Calculations on Ge(Ga) in zinc-blende GaP in F-43m, no. 216 with DD-RSH-CAM (remark: a lower state may be missing; a charge may not be stable; this method missed its lab check on levels) yield a ZPL (h⁺ capture at q = 0) of 2.06 eV, an E_rel (h⁺ capture at q = 0) of 0.27 eV, a mean phonon energy ħω for hole capture at q = 0 of 38 meV, a Huang–Rhys factor S (lower bound, hole capture, q = 0) of 7.3, a crossing-point barrier for nonradiative multiphonon hole capture by the center in charge state 0 of 2.90 eV and a photoluminescence peak energy for radiative recombination of a valence-band hole with the defect in charge state 0 of 1.78 eV.

Calculations on Ti(i) in ScAl7N8 in Cm, no. 8 (an ordered alloy) with r2SCAN with HSE06 band edges (remark: a lower state may be missing; an unsure finite-size correction) yield a zero-phonon line energy E_ZPL for capture of an electron by the defect with charge +3 of 2.92 eV, a Franck–Condon shift for electron capture at charge +3 of 0.69 eV, an average vibrational quantum for electron capture by a centre of charge +3 of 79 meV, a lower limit on the Huang–Rhys factor for electron capture by a center of charge +3 of 8.7, a classical energy barrier to non-radiative electron capture by the defect in charge state +3 of 1.80 eV and a FWHM at room temperature of the luminescence from electron capture by a centre of charge +3 of 0.58 eV.

With r2SCAN with HSE06 band edges, we obtain for As(O) in cuprite Cu2O (remark: this method missed its lab check on levels) a ZPL (h⁺ capture at q = -1) of 1.29 eV, an E_rel (h⁺ capture at q = -1) of 0.20 eV, a mean phonon energy ħω for hole capture at q = -1 of 20 meV, a crossing-point barrier for nonradiative multiphonon hole capture by the center in charge state -1 of 1.47 eV and an emission FWHM at room temperature for hole capture in charge state -1 of 0.25 eV.

Calculations on Hf(Si) in α-Si3N4 (on the 6c site with 4 N neighbours at a mean 1.74 Å) with HSE06 yield a ZPL (h⁺ capture at q = -1) of 5.23 eV, an E_rel (h⁺ capture at q = -1) of 1.04 eV, a mean phonon energy ħω for hole capture at q = -1 of 83 meV, a Huang–Rhys factor S (lower bound, hole capture, q = -1) of 12.5, a crossing-point barrier for nonradiative multiphonon hole capture by the center in charge state -1 of 4.24 eV and a photoluminescence peak energy for radiative recombination of a valence-band hole with the defect in charge state -1 of 4.19 eV.

Calculations on C(i) in t-ZrO2 with r2SCAN with HSE06 band edges (remark: a lower state may be missing) yield a ZPL (h⁺ capture at q = 0) of 3.67 eV, an E_rel (h⁺ capture at q = 0) of 1.45 eV and an emission FWHM at room temperature for hole capture in charge state 0 of 0.75 eV.

Calculations on Ni on Ta's site in Ta3N5 in Cmcm (on the 8f site with 6 N neighbours at a mean 2.09 Å) with DD-RSH-CAM (remark: this method missed its lab check on levels) yield a zero-phonon line energy E_ZPL for capture of an electron by the defect with charge -2 of 1.42 eV, a Franck–Condon shift for electron capture at charge -2 of 0.72 eV, an average vibrational quantum for electron capture by a centre of charge -2 of 57 meV, a lower limit on the Huang–Rhys factor for electron capture by a center of charge -2 of 12.5, a classical energy barrier to non-radiative electron capture by the defect in charge state -2 of 0.17 eV and an emission peak energy for radiative electron capture in charge state -2 of 0.70 eV.

With HSE06, we obtain for Pt on Ge's site in zinc-blende GeSi in F-43m a ZPL (h⁺ capture at q = -1) of 0.65 eV.

With HSE06, we obtain for Fe(Ga) in monoclinic Ga2O3 (on the 4i site with 6 O neighbours at a mean 2.00 Å) (remark: this method missed its lab check on levels) a ZPL (h⁺ capture at q = -1) of 3.76 eV, an E_rel (h⁺ capture at q = -1) of 0.97 eV, a mean phonon energy ħω for hole capture at q = -1 of 71 meV, a Huang–Rhys factor S (lower bound, hole capture, q = -1) of 13.5, a crossing-point barrier for nonradiative multiphonon hole capture by the center in charge state -1 of 2.03 eV and a photoluminescence peak energy for radiative recombination of a valence-band hole with the defect in charge state -1 of 2.80 eV.

Calculations on Ru(C) in diamond (C) with r2SCAN with HSE06 band edges yield a zero-phonon line energy E_ZPL for capture of an electron by the defect with charge +1 of 4.95 eV, a Franck–Condon shift for electron capture at charge +1 of 0.08 eV, an average vibrational quantum for electron capture by a centre of charge +1 of 123 meV, a lower limit on the Huang–Rhys factor for electron capture by a center of charge +1 of 0.7, a classical energy barrier to non-radiative electron capture by the defect in charge state +1 of 71.78 eV and a FWHM at room temperature of the luminescence from electron capture by a centre of charge +1 of 0.24 eV.

With r2SCAN with HSE06 band edges, we obtain for Ru(i) in Pb2ZrTiO6 in R3m, no. 160 (remark: a lower state may be missing) a ZPL (h⁺ capture at q = +1) of 2.16 eV, an E_rel (h⁺ capture at q = +1) of 0.55 eV, a mean phonon energy ħω for hole capture at q = +1 of 49 meV, a Huang–Rhys factor S (lower bound, hole capture, q = +1) of 11.1, a crossing-point barrier for nonradiative multiphonon hole capture by the center in charge state +1 of 1.18 eV and an emission FWHM at room temperature for hole capture in charge state +1 of 0.45 eV.

With r2SCAN+rVV10 with HSE06 band edges, we obtain for W(As) in alpha-As2Te3 in C2/m, no. 12 (on the 4i site with 6 Te neighbours at a mean 2.87 Å) (remark: a charge may not be stable; this method missed its lab check on levels) a zero-phonon line energy E_ZPL for capture of an electron by the defect with charge +2 of 0.58 eV, a Franck–Condon shift for electron capture at charge +2 of 0.11 eV, an average vibrational quantum for electron capture by a centre of charge +2 of 13 meV, a lower limit on the Huang–Rhys factor for electron capture by a center of charge +2 of 8.4, a classical energy barrier to non-radiative electron capture by the defect in charge state +2 of 0.48 eV and a FWHM at room temperature of the luminescence from electron capture by a centre of charge +2 of 0.18 eV.

With DD-RSH-CAM, we obtain for Pt(Mo) in 2H-MoS2 a zero-phonon line energy E_ZPL for capture of an electron by the defect with charge 0 of 0.83 eV, a Franck–Condon shift for electron capture at charge 0 of 0.15 eV, an average vibrational quantum for electron capture by a centre of charge 0 of 24 meV, a lower limit on the Huang–Rhys factor for electron capture by a center of charge 0 of 6.0, a classical energy barrier to non-radiative electron capture by the defect in charge state 0 of 0.81 eV and an emission peak energy for radiative electron capture in charge state 0 of 0.69 eV.

With HSE06, we obtain for Ag(Sn) in ordered inverse spinel Zn2SnO4 in P4_122, no. 91 a zero-phonon line energy E_ZPL for capture of an electron by the defect with charge 0 of 1.72 eV, a Franck–Condon shift for electron capture at charge 0 of 1.09 eV, an average vibrational quantum for electron capture by a centre of charge 0 of 67 meV, a lower limit on the Huang–Rhys factor for electron capture by a center of charge 0 of 16.2 and a classical energy barrier to non-radiative electron capture by the defect in charge state 0 of 0.09 eV.

Calculations on Fe(Ba) in rhombohedral BaTiO3 with HSE06 (remark: this method missed its lab check on levels) yield a ZPL (h⁺ capture at q = 0) of 2.21 eV, an E_rel (h⁺ capture at q = 0) of 1.75 eV, a mean phonon energy ħω for hole capture at q = 0 of 45 meV, a Huang–Rhys factor S (lower bound, hole capture, q = 0) of 38.7 and a crossing-point barrier for nonradiative multiphonon hole capture by the center in charge state 0 of 0.03 eV.

Calculations on Ru(Si) in 4H-SiC (on the 2b site with 4 C neighbours at a mean 1.89 Å) with HSE06 yield a zero-phonon line energy E_ZPL for capture of an electron by the defect with charge +1 of 2.43 eV, a Franck–Condon shift for electron capture at charge +1 of 0.25 eV, an average vibrational quantum for electron capture by a centre of charge +1 of 92 meV, a lower limit on the Huang–Rhys factor for electron capture by a center of charge +1 of 2.8, a classical energy barrier to non-radiative electron capture by the defect in charge state +1 of 4.66 eV and an emission peak energy for radiative electron capture in charge state +1 of 2.18 eV.

With r2SCAN with HSE06 band edges, we obtain for interstitial Mo in tetragonal PbTiO3 in P4mm (remark: a lower state may be missing; an unsure finite-size correction) a ZPL (h⁺ capture at q = +3) of 1.83 eV, an E_rel (h⁺ capture at q = +3) of 0.76 eV, a mean phonon energy ħω for hole capture at q = +3 of 64 meV, a Huang–Rhys factor S (lower bound, hole capture, q = +3) of 11.8, a crossing-point barrier for nonradiative multiphonon hole capture by the center in charge state +3 of 0.38 eV and an emission FWHM at room temperature for hole capture in charge state +3 of 0.56 eV.

Calculations on F on Ge's site in GeSi3 in P-4m2 (an ordered alloy) with HSE06 (remark: this method missed its lab check on levels) yield a zero-phonon line energy E_ZPL for capture of an electron by the defect with charge +1 of 0.63 eV.

With r2SCAN with HSE06 band edges, we obtain for interstitial Cu in YAG (Y3Al5O12) in Ia-3d (remark: a lower state may be missing) a zero-phonon line energy E_ZPL for capture of an electron by the defect with charge +2 of 4.25 eV, a Franck–Condon shift for electron capture at charge +2 of 1.64 eV, an average vibrational quantum for electron capture by a centre of charge +2 of 56 meV, a classical energy barrier to non-radiative electron capture by the defect in charge state +2 of 1.05 eV and a FWHM at room temperature of the luminescence from electron capture by a centre of charge +2 of 0.80 eV.

Calculations on Cu(Hf) in monoclinic HfO2 with r2SCAN with HSE06 band edges (remark: this method missed its lab check on levels) yield a zero-phonon line energy E_ZPL for capture of an electron by the defect with charge -1 of 3.78 eV, a Franck–Condon shift for electron capture at charge -1 of 0.98 eV, an average vibrational quantum for electron capture by a centre of charge -1 of 51 meV, a classical energy barrier to non-radiative electron capture by the defect in charge state -1 of 1.99 eV and a FWHM at room temperature of the luminescence from electron capture by a centre of charge -1 of 0.60 eV.

With DD-RSH-CAM, we obtain for Na(i) in Si2CN4 in Aea2, no. 41 (remark: a lower state may be missing; the carriers may be the host's own; this method missed its lab check on levels) a ZPL (h⁺ capture at q = 0) of 5.07 eV, an E_rel (h⁺ capture at q = 0) of 2.37 eV, a mean phonon energy ħω for hole capture at q = 0 of 112 meV, a crossing-point barrier for nonradiative multiphonon hole capture by the center in charge state 0 of 0.77 eV, a photoluminescence peak energy for radiative recombination of a valence-band hole with the defect in charge state 0 of 2.70 eV and an emission FWHM at room temperature for hole capture in charge state 0 of 1.23 eV.

With HSE06, we obtain for Sb(Ta) in B-Ta2O5 a zero-phonon line energy E_ZPL for capture of an electron by the defect with charge +1 of 4.13 eV, a Franck–Condon shift for electron capture at charge +1 of 1.51 eV, an average vibrational quantum for electron capture by a centre of charge +1 of 51 meV, a lower limit on the Huang–Rhys factor for electron capture by a center of charge +1 of 29.3, a classical energy barrier to non-radiative electron capture by the defect in charge state +1 of 1.13 eV and an emission peak energy for radiative electron capture in charge state +1 of 2.62 eV.

With r2SCAN with HSE06 band edges, we obtain for Ru on Al's site in zinc-blende AlP in F-43m a ZPL (h⁺ capture at q = 0) of 1.26 eV, an E_rel (h⁺ capture at q = 0) of 0.24 eV, a mean phonon energy ħω for hole capture at q = 0 of 39 meV, a Huang–Rhys factor S (lower bound, hole capture, q = 0) of 6.2, a crossing-point barrier for nonradiative multiphonon hole capture by the center in charge state 0 of 1.08 eV and an emission FWHM at room temperature for hole capture in charge state 0 of 0.29 eV.

With r2SCAN with HSE06 band edges, we obtain for W(B) in zinc-blende BP in F-43m, no. 216 a zero-phonon line energy E_ZPL for capture of an electron by the defect with charge +1 of 1.07 eV, a Franck–Condon shift for electron capture at charge +1 of 0.09 eV, an average vibrational quantum for electron capture by a centre of charge +1 of 67 meV, a lower limit on the Huang–Rhys factor for electron capture by a center of charge +1 of 1.3, a classical energy barrier to non-radiative electron capture by the defect in charge state +1 of 2.79 eV and a FWHM at room temperature of the luminescence from electron capture by a centre of charge +1 of 0.19 eV.

Calculations on C(i) in hexagonal CdS with r2SCAN+rVV10 with HSE06 band edges (remark: a lower state may be missing) yield a ZPL (h⁺ capture at q = 0) of 1.41 eV, an E_rel (h⁺ capture at q = 0) of 0.53 eV, a mean phonon energy ħω for hole capture at q = 0 of 54 meV, a crossing-point barrier for nonradiative multiphonon hole capture by the center in charge state 0 of 0.37 eV and an emission FWHM at room temperature for hole capture in charge state 0 of 0.45 eV.

With HSE06, we obtain for Cr(B) in cubic BAs in F-43m, no. 216 (remark: this method missed its lab check on levels) a ZPL (h⁺ capture at q = -1) of 1.31 eV, an E_rel (h⁺ capture at q = -1) of 0.11 eV, a mean phonon energy ħω for hole capture at q = -1 of 52 meV, a Huang–Rhys factor S (lower bound, hole capture, q = -1) of 2.1, a crossing-point barrier for nonradiative multiphonon hole capture by the center in charge state -1 of 3.28 eV and a photoluminescence peak energy for radiative recombination of a valence-band hole with the defect in charge state -1 of 1.20 eV.

With DD-RSH-CAM, we obtain for Cr(Nb) in B-Nb2O5 (remark: this method missed its lab check on levels) a zero-phonon line energy E_ZPL for capture of an electron by the defect with charge -1 of 2.61 eV, a Franck–Condon shift for electron capture at charge -1 of 1.87 eV, an average vibrational quantum for electron capture by a centre of charge -1 of 47 meV, a lower limit on the Huang–Rhys factor for electron capture by a center of charge -1 of 40.2 and a classical energy barrier to non-radiative electron capture by the defect in charge state -1 of 0.07 eV.

With r2SCAN+rVV10 with HSE06 band edges + a polaron self-interaction correction, we obtain for Mg on Ge's site in cristobalite-like GeSe2 in I-42d (remark: a charge may not be stable) a zero-phonon line energy E_ZPL for capture of an electron by the defect with charge -1 of 1.45 eV, a Franck–Condon shift for electron capture at charge -1 of 0.35 eV, an average vibrational quantum for electron capture by a centre of charge -1 of 23 meV, a lower limit on the Huang–Rhys factor for electron capture by a center of charge -1 of 14.9, a classical energy barrier to non-radiative electron capture by the defect in charge state -1 of 0.89 eV and a FWHM at room temperature of the luminescence from electron capture by a centre of charge -1 of 0.32 eV.

Calculations on S on Ge's site in diamond-cubic Ge in Fd-3m with r2SCAN with HSE06 band edges (remark: an unsure finite-size correction; this method missed its lab check on levels) yield a ZPL (h⁺ capture at q = 0) of 0.45 eV, an E_rel (h⁺ capture at q = 0) of 0.12 eV, a mean phonon energy ħω for hole capture at q = 0 of 23 meV, a Huang–Rhys factor S (lower bound, hole capture, q = 0) of 5.1, a crossing-point barrier for nonradiative multiphonon hole capture by the center in charge state 0 of 0.24 eV and an emission FWHM at room temperature for hole capture in charge state 0 of 0.19 eV.

With r2SCAN+rVV10 with HSE06 band edges, we obtain for As(Mo) in 2H-MoSe2 in P6_3/mmc, no. 194 (remark: this method missed its lab check on levels) a zero-phonon line energy E_ZPL for capture of an electron by the defect with charge 0 of 0.78 eV, a Franck–Condon shift for electron capture at charge 0 of 0.03 eV and a FWHM at room temperature of the luminescence from electron capture by a centre of charge 0 of 0.09 eV.

Calculations on Ru(i) in gamma-InSe with HSE06 (remark: a lower state may be missing; this method missed its lab check on levels) yield a zero-phonon line energy E_ZPL for capture of an electron by the defect with charge +1 of 0.98 eV, a Franck–Condon shift for electron capture at charge +1 of 0.25 eV, an average vibrational quantum for electron capture by a centre of charge +1 of 20 meV, a lower limit on the Huang–Rhys factor for electron capture by a center of charge +1 of 12.2, a classical energy barrier to non-radiative electron capture by the defect in charge state +1 of 0.54 eV and an emission peak energy for radiative electron capture in charge state +1 of 0.73 eV.

With r2SCAN with HSE06 band edges + a polaron self-interaction correction, we obtain for Y on Zr's site in HfZrO4 in P-1 (an ordered alloy) (remark: a charge may not be stable; this method missed its lab check on levels) a zero-phonon line energy E_ZPL for capture of an electron by the defect with charge 0 of 4.59 eV, a Franck–Condon shift for electron capture at charge 0 of 1.07 eV, an average vibrational quantum for electron capture by a centre of charge 0 of 50 meV, a lower limit on the Huang–Rhys factor for electron capture by a center of charge 0 of 21.5, a classical energy barrier to non-radiative electron capture by the defect in charge state 0 of 2.89 eV and a FWHM at room temperature of the luminescence from electron capture by a centre of charge 0 of 0.63 eV.

With DD-RSH-CAM, we obtain for Zn(i) in LiNbO3-type LiTaO3 (remark: a lower state may be missing; the guest may have taken a host atom's site; this method missed its lab check on levels) a ZPL (h⁺ capture at q = +1) of 5.92 eV, an E_rel (h⁺ capture at q = +1) of 0.88 eV, a mean phonon energy ħω for hole capture at q = +1 of 95 meV, a Huang–Rhys factor S (lower bound, hole capture, q = +1) of 9.2, a crossing-point barrier for nonradiative multiphonon hole capture by the center in charge state +1 of 7.20 eV and a photoluminescence peak energy for radiative recombination of a valence-band hole with the defect in charge state +1 of 5.04 eV.